Computed values

| compound | symmetry | case | functional | result |
|---|---|---|---|---|
| PtPd2Ni3Si3 | Amm2 | - | GGA-PBE | density of states within about 0.2 eV of the Fermi energy 0.253 states/eV per atom |
| LaY3P4 | I4/mmm | - | GGA-PBE | density of states within about 0.2 eV of the Fermi energy 0.099 states/eV per atom |
| magnesium(001) surface | No. 225 | 6.8 Å film | GGA-PBEsol | density of states within about 0.2 eV of the Fermi energy 0.628 states/eV per atom |
| NbTa$_{2}$C$_{2}$Si(110) surface | No. 107 | 4.4 Å film | GGA-PBE | density of states within about 0.2 eV of the Fermi energy 0.564 states/eV per atom |
| TiSnS2Se2 | C2/m | sheet, 1 layer | LDA | density of states within about 0.2 eV of the Fermi energy 0.220 states/eV per atom |
| Zr$_{2}$CN(110) surface | No. 123 | 11.6 Å film | RPBE | density of states within about 0.2 eV of the Fermi energy 0.244 states/eV per atom |
| Hf$_{4}$CN$_{3}$(010) surface | No. 12 | 4.8 Å film | r²SCAN | density of states within about 0.2 eV of the Fermi energy 0.528 states/eV per atom |
| titanium trialuminide | - | film with its surfaces parallel to the (100) planes, about 10 Å thick, with Ag for the outermost Al | GGA-PBE | density of states within about 0.2 eV of the Fermi energy 0.754 states/eV per atom; spin polarization near E$_{F}$ 8.81 %; maximum spin magnetic moment on a single atom 0.716 μB |
| CrB-type nickel monoboride(001) surface | - | 8.9 Å film | r²SCAN | density of states within about 0.2 eV of the Fermi energy 0.262 states/eV per atom |
| boron phosphide | - | film with its surfaces parallel to the (110) planes, about 10 Å thick, with Sb for the outermost P | WC | density of states within about 0.2 eV of the Fermi energy 0.181 states/eV per atom |
| TiAgGe | - | film with its surfaces parallel to the (10$\bar{1}$0) planes, about 12 Å thick (on the ordered crystal's own axes) | r²SCAN | density of states within about 0.2 eV of the Fermi energy 0.440 states/eV per atom; spin polarization near E$_{F}$ 53.79 %; maximum spin magnetic moment on a single atom 0.954 μB |
| PbSiGe$_{2}$(11$\bar{2}$0) surface | No. 156 | 6.3 Å film | GGA-PBEsol | density of states within about 0.2 eV of the Fermi energy 0.519 states/eV per atom |